According to optB88-vdW, Fe2P-type Pd2Ge has a net spin moment of 0.00 μB/atom. According to r2SCAN0, D022 VAl3 has a net spin moment of 0.00 μB/atom. According to BLYP, hexagonal VCo3 (#194) has a net spin moment of 0.00 μB/atom. According to HSEsol, perovskite RbCoF3 (remark: in its own antiferromagnetic order) has a net spin moment of 0.00 μB/atom. According to vdW-DF-cx, orthorhombic EuCdGeS4 (#40) (remark: in its own antiferromagnetic order) has a net spin moment of 0.00 μB/atom. According to LDA, cubic GaMo4S8 has a net spin moment of 0.07 μB/atom. At the B3LYP level, beta-MnS (#216) (remark: in its own antiferromagnetic order) shows a net spin moment of 0.00 μB/atom. At the revPBE+D3 level, hexagonal NbMn2 (#194) (remark: in its own antiferromagnetic order) shows a net spin moment of 0.00 μB/atom. At the RPBE level, orthorhombic GdScS3 (#62) (remark: in its own antiferromagnetic order) shows a net spin moment of 0.00 μB/atom. At the OFR2 level, C40 NbSi2 shows a net spin moment of 0.00 μB/atom. According to PBE, C14 HfMn2 has a net spin moment of 0.39 μB/atom. According to AM05, NaCl-type YbP has a net spin moment of 0.00 μB/atom.